Calculated properties

Ge2AsTe3 (Immm) by r²SCAN+rVV10 => elastic modulus c11 91.8 GPa, elastic modulus c12 16.2 GPa, elastic modulus c13 72.7 GPa, elastic modulus c22 146 GPa, elastic modulus c23 11.8 GPa, elastic modulus c33 98.4 GPa
SrLaFeO4 (I4mm) by r²SCAN+U => elastic modulus c11 249 GPa, elastic modulus c12 78.8 GPa, elastic modulus c13 113 GPa, elastic modulus c33 256 GPa, elastic modulus c44 81.5 GPa, elastic modulus c66 74.6 GPa
La3B2N3 (No. 10) by r2SCAN => elastic modulus c44 57.7 GPa, elastic modulus c55 68.2 GPa, elastic modulus c66 85.5 GPa, elastic modulus c15 -19.5 GPa, elastic modulus c25 -1.0 GPa, elastic modulus c35 -20.6 GPa
SrFe2Al9 intermetallic (No. 191) by r2SCAN => elastic modulus c11 140 GPa, elastic modulus c12 63.0 GPa, elastic modulus c13 49.2 GPa, elastic modulus c33 130 GPa, elastic modulus c44 74.9 GPa
Sr2SiTe2S2 (No. 11) by r²SCAN+rVV10 => elastic modulus c46 -1.3 GPa
KLaSiS4 (No. 4) by r²SCAN+rVV10 => elastic modulus c44 11.3 GPa, elastic modulus c55 15.7 GPa, elastic modulus c66 12.3 GPa, elastic modulus c15 -11.1 GPa, elastic modulus c25 1.3 GPa, elastic modulus c35 -0.1 GPa
MnCO3 (manganous carbonate) (No. 62) by r²SCAN+U => elastic modulus c11 127 GPa, elastic modulus c12 70.0 GPa, elastic modulus c13 80.8 GPa, elastic modulus c22 187 GPa, elastic modulus c23 96.7 GPa, elastic modulus c33 147 GPa
C10H10BrO5P (No. 2) by r²SCAN+rVV10 => elastic modulus c44 6.9 GPa, elastic modulus c55 19.2 GPa, elastic modulus c66 7.0 GPa, elastic modulus c14 6.1 GPa, elastic modulus c15 -17.1 GPa, elastic modulus c16 -0.5 GPa
zinc cobalt oxide ZnCo3O7 (No. 148) by r²SCAN+U => elastic modulus c15 2.4 GPa
V4InGeN2 (No. 187) by r2SCAN => elastic modulus c11 226 GPa, elastic modulus c12 106 GPa, elastic modulus c13 71.4 GPa, elastic modulus c33 253 GPa, elastic modulus c44 86.9 GPa
C12H17NOZn (No. 2) by r²SCAN+rVV10 => elastic modulus c24 -0.2 GPa, elastic modulus c25 0.6 GPa, elastic modulus c26 2.2 GPa, elastic modulus c34 0.8 GPa, elastic modulus c35 -0.1 GPa, elastic modulus c36 1.6 GPa
LaGeSb (No. 63) by r²SCAN+rVV10 => elastic modulus c11 124 GPa, elastic modulus c12 44.0 GPa, elastic modulus c13 51.5 GPa, elastic modulus c22 104 GPa, elastic modulus c23 36.3 GPa, elastic modulus c33 136 GPa
InSb2Se (No. 12) by r²SCAN+rVV10 => elastic modulus c46 -0.4 GPa
SrMnSn intermetallic (No. 129) by r2SCAN => elastic modulus c11 93.3 GPa, elastic modulus c12 10.7 GPa, elastic modulus c13 27.8 GPa, elastic modulus c33 64.6 GPa, elastic modulus c44 29.9 GPa, elastic modulus c66 34.3 GPa
Sc2Fe2CP2 (No. 12) by r2SCAN => elastic modulus c11 234 GPa, elastic modulus c12 60.4 GPa, elastic modulus c13 25.6 GPa, elastic modulus c22 304 GPa, elastic modulus c23 100 GPa, elastic modulus c33 244 GPa
NaSmCoWO6 (No. 4) by r²SCAN+U => elastic modulus c11 226 GPa, elastic modulus c12 104 GPa, elastic modulus c13 103 GPa, elastic modulus c22 220 GPa, elastic modulus c23 103 GPa, elastic modulus c33 222 GPa